Simulation summary

formula; space group; functional; nearest neighbours (Zn–Zn) [Å]; nearest neighbours (Au–Zn) [Å]; nearest neighbours (Au–In) [Å]
Au2Zn2In; I4/mmm, no. 139; r2SCAN meta-GGA; 2.64; 2.65; 3.00